Calculated properties

formula	case	functional	remark	result
reaction AlH(acac)* → Al(acac)* + H* on Ru(0001)	acac: acetylacetonate	RPBE//rev-vdW-DF2	this method puts whole depositions too far uphill	surface reaction energy ΔE, each adsorbate in its own cell 0.92 eV
amorphous Si3N4 with 4.3 NH2 and 4.3 NH per nm²	reaction [C2H3O2]* + Hf(MeCp)2Me(OMe) → Me* + [C2H3O2]Hf(MeCp)2(OMe) (Hf(MeCp)2Me(OMe) = methoxo(methyl)bis(methylcyclopentadienyl)hafnium) at a full inhibitor layer of acetic acid (bound by AcOH + NH2* → C2H3O2* + NH3; 4.3 per nm²), less one molecule per cell,, 1.16 nm² cell	ωB97M-V//r2SCAN+rVV10	not checked against measurements; its edge-sharing tetrahedra may be unusually reactive; one patch of a glass that a learned potential made; the slab has a lower form	energy change of reaction from isolated reactants to adsorbed products -1.54 eV; E(separated products) − E(separated reactants) -0.59 eV
amorphous Zr<sub>2</sub>Al<sub>2</sub>O<sub>7</sub> network	reaction Zr-O + H2O → Zr-OH + H-O of one molecule with one Zr-O bond, average of 3 typical bonds	PBE0-D3(BJ) on r2SCAN+rVV10 geometries	the same calculation in r2SCAN+rVV10 missed its lab check on reaction energies; a learned potential made the glass; the search is unsure in glasses with a metal; many such bonds gave no path; at some sites the attacked bond doesn't fully break	energy of the product minus that of the free molecule plus the empty glass 1.40 eV
hydrogenated amorphous silicon carbide (a-SiC:H, 42 at.% H, Si<sub>40</sub>C<sub>44</sub>H<sub>60</sub> cell)	reaction Si-Si + HF → Si-F + H-Si of one molecule with one Si-Si bond, representative site, bond length 2.48 Å, first shell of attacked Si: 3 C + 1 Si, first shell of leaving Si: 3 C + 1 Si at 99°, 107°, 110° to the bond	PBE0-D3(BJ) on r2SCAN+rVV10 geometries	the same calculation in r2SCAN+rVV10 missed its lab check on reaction energies; the glass is a bond-switching model	energy of the product minus that of the free molecule plus the empty glass 0.26 eV